Computed values

r2SCAN run on FeRh2In (space group P4/mmm, no. 123), ↑↑↓ finished: magnetic moment per atom = 0.4 μB/atom
r2SCAN run on ZrFeC2 (space group P4/nmm, no. 129) finished: lowest optical-branch frequency at the BZ center (negative for an imaginary mode) = 117.3 cm⁻¹
DD-r2SCANH run on O (space group Cmme, no. 67) finished: calculated energy gap = 2.2 eV
PBEsol run on Ca8Te3SeCl8 (space group C2/m, no. 12) finished: electron band mass = 0.69 mₑ